Computed values

cubic Sn2MgTeO6 (Fm-3m), with the lattice vectors of MgPb2TeO6 / LDA / hole mass (harmonic mean over directions): 0.560 m_e
tetragonal Cu3Cl2Br (I4/mmm) / PBEsol / calculated smallest direct gap: 1.381 eV